DFT results

TaTiGe in No. 139 / DFT (PBEsol) / energy of formation -0.5 eV per atom
InIr$_2$Ti in No. 139 / vdW-DF-cx (remark: doubtful: it includes the strain energy of another functional's geometry) / energy of formation -0.6 eV per atom
Ti3Mo in Fm-3m / DFT (PBEsol) / energy of formation 0.0 eV per atom
AlAu$_4$Ag$_4$ in No. 8 / PET-OMAD-S (machine-learned potential) / energy of formation -0.1 eV per atom
LiCN (lithium cyanide) in No. 62 / DFT (PBEsol) / energy of formation -0.2 eV per atom [expt.: formation enthalpy = -121 kJ/mol]
La$_6$Mg$_4$BC in No. 12 / SevenNet-0 (machine-learned potential) / energy of formation -0.1 eV per atom
Al$_9$Pd$_5$Ag in No. 146 / r²SCAN+SOC (remark: doubtful: it includes the strain energy of another functional's geometry) / energy of formation -0.7 eV per atom
AlGa$_2$In$_2$Sb$_5$ in No. 119 / WC (remark: doubtful: it includes the strain energy of another functional's geometry) / energy of formation -0.1 eV per atom
Au2Cu2SnSb in I4mm / hybrid DFT (HSE06) (remark: doubtful: it includes the strain energy of another functional's geometry) / energy of formation -0.1 eV per atom
ordered Si$_{0.5}$Ge$_{0.5}$ in No. 58 / WC (remark: doubtful: it includes the strain energy of another functional's geometry) / energy of formation 0.0 eV per atom
Sn$_2$Pt$_5$ in No. 123 / DFT (PBEsol) / energy of formation -0.4 eV per atom
Cu2HfSe2Te in C2/m / hybrid DFT (HSE06) / energy of formation -0.8 eV per atom
NbVO5 in P21/m / hybrid DFT (HSE06) / energy of formation -2.5 eV per atom
Ta3W2Mo in Cmmm / r²SCAN+SOC / energy of formation -0.1 eV per atom
Au3Ag4 in C2/m / r²SCAN+rVV10 / energy of formation 0.0 eV per atom
Rh$_3$Li$_2$NaS$_6$ in No. 148 / DFT (PBEsol) / energy of formation -0.9 eV per atom